Relaxed structures from a DFT study of Rh on W's site at the 1/2⟨111⟩ edge dislocation in W (Im-3m)

They can include metastable forms and reference structures, such as a clean host or a free molecule. Learned potentials proposed many of the starting structures, and made any amorphous part.

The defect in the dipole's cell (RhW608), relaxed in PBEsol with the first 428 atoms held:
609
Lattice="39.8148 0 0 0.4843 31.2347 -2.5757 0 0 7.7272" pbc="T T T"
W 0.711 15.689 -1.291
W 3.355 15.82 -1.294
W 16.659 15.759 -1.286
W 6.01 15.929 -1.294
W 14.012 15.882 -1.284
W 8.679 15.984 -1.291
W 11.351 15.967 -1.287
W 0.592 20.234 -1.29
W 3.272 20.339 -1.292
W 16.762 20.297 -1.286
W 5.967 20.417 -1.292
W 11.377 20.444 -1.288
W 14.076 20.389 -1.286
W 8.672 20.455 -1.29
W 0.388 24.712 -1.285
W 3.152 24.807 -1.289
W 16.925 24.777 -1.291
W 5.909 24.88 -1.291
W 8.663 24.918 -1.29
W 11.415 24.911 -1.289
W 14.168 24.861 -1.289
W 22.781 28.905 -1.29
W 19.92 29.047 -1.291
W 37.164 28.962 -1.287
W 40.011 29.091 -1.287
W 3.028 29.21 -1.289
W 17.08 29.177 -1.29
W 5.849 29.31 -1.29
W 14.257 29.289 -1.29
W 8.653 29.368 -1.291
W 11.45 29.361 -1.29
W 5.374 9.097 -0.057
W 7.901 9.272 -0.063
W 0.574 0.068 -0.001
W 17.627 0.074 -0.002
W 3.426 0.197 -0.001
W 14.772 0.211 -0.003
W 6.273 0.311 -0.003
W 11.928 0.324 0
W 9.102 0.365 -0.002
W 26.237 4.12 -0.001
W 29.012 4.095 0
W 31.789 4.123 0.001
W 23.455 4.192 0
W 34.573 4.195 0
W 20.657 4.295 0.002
W 37.372 4.295 -0.003
W 0.37 4.408 -0.006
W 17.84 4.415 0.005
W 3.21 4.536 -0.01
W 14.991 4.553 0.006
W 6.105 4.687 -0.01
W 12.079 4.715 -0.001
W 9.093 4.819 0
W 23.569 8.638 -0.002
W 26.292 8.576 -0.002
W 29.019 8.553 -0.001
W 31.748 8.574 0.001
W 34.474 8.634 0.002
W 20.855 8.729 0.001
W 37.193 8.722 -0.002
W 18.154 8.838 0.008
W 39.901 8.827 -0.008
W 2.76 8.949 -0.023
W 15.489 8.968 0.026
W 10.375 9.293 0.041
W 18.364 13.384 -0.001
W 39.701 13.363 0
W 2.523 13.502 -0.004
W 15.731 13.528 0.002
W 5.157 13.643 -0.005
W 7.801 13.742 -0.004
W 13.098 13.666 0.002
W 10.452 13.753 0
W 2.43 18.047 -0.005
W 5.097 18.148 -0.005
W 15.82 18.071 0.002
W 7.779 18.21 -0.003
W 10.468 18.217 0
W 13.151 18.166 0.002
W 2.308 22.552 -0.002
W 5.031 22.632 -0.004
W 15.933 22.578 -0.001
W 7.758 22.681 -0.003
W 10.486 22.687 -0.001
W 13.212 22.651 0
W 18.875 26.91 -0.005
W 39.164 26.873 0.003
W 2.158 26.983 0
W 16.072 27.02 -0.002
W 4.952 27.076 -0.002
W 7.733 27.134 -0.003
W 10.508 27.145 -0.002
W 13.285 27.104 -0.001
W 27.611 30.897 -0.001
W 30.434 30.887 0.001
W 24.773 30.992 0
W 33.269 30.965 0
W 21.919 31.124 0
W 36.119 31.087 -0.002
W 38.972 31.217 -0.001
W 12.895 9.13 0.063
W 7.845 6.914 1.249
W 25.276 1.925 1.288
W 28.078 1.872 1.288
W 30.875 1.887 1.288
W 22.458 2.027 1.288
W 33.685 1.962 1.288
W 36.509 2.071 1.286
W 19.623 2.152 1.289
W 39.346 2.193 1.285
W 2.385 2.325 1.284
W 16.77 2.29 1.288
W 13.895 2.44 1.286
W 5.261 2.468 1.286
W 8.141 2.579 1.282
W 11.014 2.568 1.288
W 28.098 6.325 1.287
W 30.85 6.332 1.288
W 22.591 6.436 1.289
W 25.346 6.362 1.287
W 33.605 6.383 1.288
W 19.829 6.534 1.292
W 36.365 6.465 1.286
W 17.058 6.646 1.3
W 39.13 6.564 1.281
W 2.091 6.674 1.271
W 4.908 6.789 1.259
W 14.248 6.765 1.31
W 11.331 6.902 1.325
W 36.219 10.936 1.29
W 20.054 11.022 1.287
W 38.894 11.047 1.287
W 17.401 11.149 1.293
W 1.731 11.175 1.279
W 4.355 11.326 1.27
W 14.775 11.3 1.302
W 6.958 11.479 1.267
W 9.565 11.543 1.288
W 12.173 11.461 1.306
W 1.592 15.734 1.284
W 17.539 15.714 1.289
W 14.896 15.844 1.292
W 4.239 15.86 1.281
W 12.24 15.945 1.29
W 6.899 15.955 1.283
W 9.57 15.986 1.287
W 1.483 20.271 1.284
W 17.653 20.261 1.288
W 4.169 20.369 1.283
W 6.868 20.435 1.285
W 12.278 20.431 1.289
W 14.973 20.361 1.29
W 9.574 20.457 1.287
W 1.309 24.746 1.289
W 17.845 24.745 1.283
W 4.072 24.835 1.286
W 15.086 24.836 1.286
W 6.828 24.898 1.285
W 9.58 24.921 1.286
W 12.332 24.899 1.287
W 35.253 28.87 1.289
W 20.871 29.001 1.285
W 38.115 29.006 1.289
W 1.141 29.131 1.288
W 18.025 29.135 1.285
W 3.97 29.246 1.286
W 6.786 29.336 1.285
W 12.383 29.343 1.285
W 15.196 29.255 1.286
W 9.586 29.374 1.285
W 3.644 8.994 2.544
W 6.228 9.16 2.504
W 8.746 9.3 2.54
W 18.579 0.028 2.575
W 1.525 0.112 2.575
W 4.377 0.238 2.574
W 15.724 0.166 2.573
W 7.218 0.338 2.571
W 12.874 0.291 2.574
W 10.042 0.362 2.574
W 27.163 4.106 2.575
W 29.937 4.099 2.576
W 32.716 4.143 2.576
W 24.384 4.164 2.575
W 35.505 4.226 2.575
W 21.591 4.258 2.577
W 38.308 4.331 2.572
W 1.313 4.449 2.568
W 18.781 4.373 2.579
W 15.946 4.505 2.583
W 4.167 4.583 2.566
W 7.089 4.737 2.574
W 13.058 4.661 2.581
W 10.076 4.81 2.566
W 24.476 8.614 2.573
W 27.2 8.563 2.574
W 29.928 8.555 2.576
W 32.656 8.59 2.577
W 21.758 8.696 2.575
W 35.381 8.661 2.577
W 19.052 8.8 2.581
W 38.098 8.755 2.572
W 0.982 8.865 2.564
W 16.375 8.921 2.593
W 13.754 9.07 2.625
W 11.222 9.255 2.642
W 19.244 13.339 2.574
W 37.936 13.276 2.577
W 0.766 13.408 2.574
W 16.608 13.479 2.577
W 3.401 13.55 2.571
W 13.976 13.623 2.578
W 6.037 13.683 2.571
W 11.336 13.732 2.577
W 8.685 13.758 2.573
W 0.66 17.966 2.572
W 16.705 18.033 2.577
W 3.317 18.084 2.57
W 14.043 18.138 2.578
W 5.99 18.174 2.571
W 8.675 18.219 2.573
W 11.364 18.205 2.576
W 0.498 22.487 2.577
W 16.838 22.548 2.574
W 3.215 22.581 2.572
W 14.12 22.63 2.576
W 5.939 22.653 2.572
W 8.667 22.688 2.573
W 11.395 22.68 2.575
W 19.814 26.871 2.57
W 40.102 26.911 2.577
W 3.09 27.016 2.574
W 17.005 26.986 2.572
W 5.88 27.1 2.573
W 8.658 27.144 2.573
W 11.433 27.137 2.574
W 14.212 27.08 2.574
W 28.553 30.881 2.576
W 31.377 30.904 2.578
W 25.72 30.953 2.575
W 34.218 31.004 2.575
W 22.871 31.078 2.576
W 37.07 31.13 2.574
W 20.015 31.216 2.575
W 3.022 6.712 3.841
W 5.87 6.835 3.829
W 5.223 11.382 3.842
W 7.826 11.514 3.846
W 26.212 1.9 3.864
W 29.01 1.869 3.864
W 31.81 1.906 3.864
W 23.399 1.989 3.863
W 34.625 1.996 3.863
W 20.57 2.109 3.864
W 37.454 2.111 3.861
W 0.48 2.236 3.86
W 17.724 2.243 3.864
W 3.342 2.372 3.86
W 14.856 2.39 3.862
W 6.223 2.512 3.862
W 11.973 2.532 3.86
W 9.099 2.584 3.859
W 26.263 6.345 3.862
W 29.015 6.322 3.863
W 31.768 6.345 3.864
W 23.51 6.408 3.863
W 34.524 6.407 3.863
W 20.75 6.499 3.866
W 37.286 6.497 3.86
W 0.238 6.599 3.854
W 17.984 6.607 3.872
W 15.193 6.724 3.884
W 8.96 6.919 3.85
W 12.319 6.864 3.899
W 20.943 10.983 3.861
W 37.113 10.971 3.865
W 18.283 11.105 3.866
W 39.78 11.088 3.86
W 2.609 11.222 3.852
W 15.648 11.246 3.874
W 13.041 11.413 3.883
W 10.437 11.53 3.874
W 39.646 15.643 3.862
W 18.419 15.668 3.863
W 2.473 15.778 3.858
W 15.778 15.802 3.867
W 5.124 15.897 3.857
W 13.127 15.916 3.867
W 7.788 15.974 3.86
W 10.46 15.981 3.864
W 2.377 20.306 3.859
W 15.868 20.331 3.865
W 5.068 20.395 3.859
W 7.77 20.447 3.861
W 13.178 20.412 3.865
W 10.476 20.453 3.863
W 18.767 24.71 3.857
W 39.28 24.678 3.868
W 2.231 24.778 3.863
W 16.005 24.808 3.861
W 4.99 24.859 3.861
W 7.746 24.911 3.861
W 10.498 24.919 3.862
W 13.25 24.882 3.862
W 36.209 28.917 3.865
W 21.824 28.954 3.861
W 39.063 29.049 3.864
W 18.971 29.092 3.86
W 2.086 29.171 3.863
W 16.137 29.217 3.861
W 4.91 29.28 3.861
W 13.319 29.319 3.861
W 7.72 29.356 3.861
W 10.518 29.371 3.861
W 16.676 0.12 5.149
W 5.325 0.277 5.149
W 13.822 0.253 5.149
W 8.161 0.356 5.148
W 36.438 4.259 5.149
W 39.246 4.369 5.146
W 2.259 4.491 5.142
W 5.133 4.634 5.141
W 11.078 4.768 5.137
W 25.384 8.593 5.149
W 39.001 8.79 5.146
W 1.873 8.905 5.135
W 4.513 9.043 5.108
W 7.064 9.223 5.073
W 20.125 13.295 5.148
W 1.645 13.455 5.149
W 4.278 13.598 5.146
W 6.918 13.717 5.147
W 1.544 18.008 5.147
W 4.206 18.118 5.146
W 6.884 18.195 5.147
W 17.742 22.515 5.148
W 4.122 22.608 5.147
W 6.848 22.669 5.148
W 20.755 26.829 5.144
W 17.939 26.949 5.147
W 6.806 27.119 5.148
W 9.583 27.148 5.149
W 15.141 27.052 5.149
W 39.438 0.025 5.15
W 2.475 0.155 5.151
W 10.984 0.347 5.151
W 25.311 4.14 5.151
W 28.088 4.098 5.151
W 30.863 4.108 5.152
W 22.524 4.224 5.152
W 33.644 4.167 5.151
W 19.72 4.334 5.154
W 16.896 4.459 5.158
W 14.028 4.606 5.156
W 8.095 4.783 5.159
W 28.11 8.556 5.15
W 30.838 8.562 5.152
W 33.565 8.611 5.153
W 22.663 8.666 5.15
W 36.287 8.69 5.151
W 19.952 8.763 5.154
W 17.263 8.878 5.163
W 14.616 9.017 5.187
W 12.057 9.2 5.225
W 9.556 9.3 5.156
W 38.819 13.319 5.152
W 17.486 13.431 5.151
W 14.854 13.577 5.154
W 12.218 13.703 5.154
W 9.568 13.762 5.15
W 17.589 17.992 5.153
W 14.932 18.106 5.154
W 9.572 18.221 5.15
W 12.259 18.189 5.153
W 1.403 22.52 5.151
W 15.027 22.606 5.151
W 9.577 22.69 5.15
W 12.304 22.668 5.151
W 38.225 26.834 5.155
W 1.223 26.947 5.152
W 4.022 27.047 5.15
W 12.358 27.123 5.15
W 26.667 30.92 5.15
W 29.493 30.878 5.151
W 32.322 30.931 5.152
W 23.822 31.034 5.152
W 35.168 31.045 5.15
W 20.968 31.17 5.151
W 38.021 31.173 5.15
W 27.145 1.883 6.44
W 29.943 1.875 6.44
W 32.746 1.932 6.439
W 24.338 1.955 6.439
W 35.567 2.032 6.438
W 21.515 2.067 6.44
W 18.675 2.197 6.44
W 38.399 2.151 6.436
W 1.431 2.28 6.436
W 15.814 2.339 6.439
W 4.301 2.42 6.437
W 12.933 2.49 6.436
W 7.182 2.55 6.436
W 10.057 2.582 6.439
W 27.181 6.332 6.438
W 29.933 6.325 6.439
W 24.428 6.383 6.439
W 32.686 6.362 6.44
W 35.444 6.435 6.438
W 21.671 6.467 6.441
W 38.208 6.53 6.435
W 1.163 6.636 6.426
W 18.907 6.569 6.446
W 3.961 6.749 6.413
W 6.849 6.882 6.393
W 21.835 10.947 6.436
W 38.005 11.008 6.439
W 0.849 11.131 6.433
W 19.167 11.063 6.44
W 16.523 11.196 6.447
W 3.483 11.273 6.424
W 6.089 11.435 6.417
W 8.694 11.537 6.429
W 16.128 6.685 6.456
W 13.293 6.811 6.466
W 10.273 6.922 6.451
W 13.906 11.357 6.457
W 11.304 11.501 6.455
W 27.318 19.747 -1.357
W 19.3 15.623 -1.289
W 29.915 19.71 -1.261
W 32.509 19.796 -1.256
W 24.702 19.894 -1.309
W 35.117 19.965 -1.271
W 22.081 20.051 -1.301
W 37.75 20.11 -1.282
W 19.434 20.182 -1.291
W 28.279 24.331 -1.305
W 25.297 24.434 -1.317
W 34.627 24.492 -1.262
W 22.468 24.56 -1.307
W 37.43 24.606 -1.276
W 19.69 24.673 -1.297
W 28.535 28.661 -1.29
W 31.409 28.687 -1.286
W 25.658 28.758 -1.288
W 34.289 28.817 -1.287
W 31.716 24.345 -1.249
W 26.561 22.05 -0.082
W 29.024 13.021 -0.001
W 31.712 13.048 0.003
W 23.666 13.142 -0.004
W 26.338 13.059 -0.004
W 34.389 13.124 0.002
W 37.052 13.234 0.003
W 21.008 13.254 -0.004
W 29.031 17.486 0
W 31.678 17.527 0.006
W 26.387 17.551 -0.005
W 34.319 17.64 0.008
W 23.75 17.673 -0.009
W 21.116 17.816 -0.003
W 36.952 17.785 0.003
W 18.474 17.95 0.001
W 39.593 17.922 -0.002
W 29.067 21.937 -0.02
W 23.994 22.231 -0.041
W 34.091 22.193 0.05
W 36.725 22.336 0.017
W 21.341 22.366 -0.016
W 18.646 22.48 -0.005
W 39.411 22.452 0.004
W 30.48 26.449 -0.01
W 27.496 26.491 0.008
W 24.565 26.64 -0.006
W 33.448 26.596 0.007
W 36.332 26.75 0.007
W 21.699 26.785 -0.009
W 31.548 22.002 0.082
W 25.418 10.833 1.284
W 28.12 10.792 1.286
W 30.826 10.795 1.288
W 33.527 10.848 1.291
W 22.729 10.915 1.283
W 25.477 15.341 1.286
W 28.136 15.266 1.286
W 30.812 15.259 1.285
W 33.473 15.345 1.294
W 22.821 15.446 1.281
W 36.125 15.462 1.292
W 20.18 15.578 1.285
W 38.766 15.598 1.288
W 28.166 19.73 1.254
W 25.572 19.836 1.255
W 33.379 19.85 1.311
W 22.958 20.003 1.272
W 35.992 20.016 1.302
W 20.317 20.14 1.282
W 38.631 20.153 1.291
W 29.478 24.334 1.281
W 26.277 24.384 1.254
W 32.708 24.393 1.322
W 23.401 24.521 1.263
W 35.567 24.531 1.308
W 20.612 24.636 1.276
W 38.356 24.643 1.296
W 26.618 28.716 1.289
W 29.494 28.659 1.288
W 32.368 28.725 1.287
W 23.737 28.856 1.286
W 30.761 19.722 1.352
W 27.397 21.976 2.507
W 24.859 22.185 2.519
W 27.232 13.04 2.572
W 29.92 13.026 2.577
W 24.555 13.11 2.57
W 32.607 13.066 2.579
W 21.892 13.214 2.572
W 35.279 13.158 2.579
W 27.284 17.542 2.584
W 29.923 17.46 2.564
W 24.629 17.627 2.569
W 32.559 17.559 2.588
W 35.197 17.688 2.582
W 21.994 17.769 2.57
W 37.833 17.832 2.577
W 19.357 17.906 2.575
W 29.888 21.957 2.604
W 34.96 22.244 2.612
W 22.229 22.324 2.555
W 19.548 22.444 2.568
W 37.618 22.377 2.587
W 28.502 26.447 2.586
W 31.486 26.491 2.57
W 25.53 26.587 2.568
W 22.648 26.739 2.566
W 34.419 26.654 2.581
W 37.28 26.792 2.582
W 32.384 22.062 2.658
W 26.416 19.796 3.83
W 23.829 19.952 3.842
W 27.258 24.338 3.824
W 24.346 24.479 3.837
W 21.538 24.598 3.849
W 26.318 10.815 3.86
W 29.021 10.786 3.863
W 31.727 10.809 3.865
W 23.623 10.883 3.859
W 34.427 10.873 3.867
W 26.359 15.304 3.857
W 29.027 15.259 3.862
W 31.697 15.287 3.869
W 23.704 15.406 3.857
W 34.358 15.38 3.869
W 21.06 15.533 3.86
W 37.004 15.507 3.867
Rh 29.041 19.647 3.852
W 31.664 19.761 3.897
W 34.25 19.911 3.887
W 21.203 20.097 3.855
W 36.867 20.065 3.873
W 18.545 20.222 3.862
W 39.519 20.194 3.864
W 30.706 24.314 3.878
W 33.676 24.446 3.891
W 36.501 24.569 3.88
W 27.577 28.681 3.863
W 30.451 28.663 3.867
W 24.696 28.807 3.863
W 33.329 28.769 3.863
W 28.128 13.03 5.149
W 25.444 13.08 5.146
W 22.778 13.176 5.147
W 30.781 17.522 5.143
W 25.507 17.588 5.138
W 22.872 17.722 5.145
W 20.235 17.862 5.149
W 28.226 21.964 5.099
W 25.719 22.118 5.08
W 23.115 22.279 5.121
W 20.445 22.406 5.141
W 29.493 26.423 5.149
W 26.504 26.535 5.146
W 23.601 26.692 5.143
W 30.817 13.032 5.153
W 33.499 13.094 5.156
W 36.167 13.194 5.154
W 28.14 17.471 5.164
W 33.439 17.595 5.158
W 36.075 17.736 5.157
W 38.71 17.878 5.151
W 30.705 21.934 5.204
W 33.229 22.143 5.22
W 35.838 22.292 5.176
W 38.511 22.415 5.159
W 32.474 26.543 5.156
W 35.378 26.703 5.158
W 27.217 10.799 6.438
W 29.923 10.79 6.44
W 32.628 10.825 6.441
W 24.52 10.858 6.435
W 35.323 10.904 6.442
W 27.243 15.271 6.441
W 29.918 15.261 6.441
W 32.582 15.319 6.44
W 24.587 15.369 6.432
W 35.241 15.419 6.446
W 21.939 15.488 6.434
W 37.886 15.552 6.441
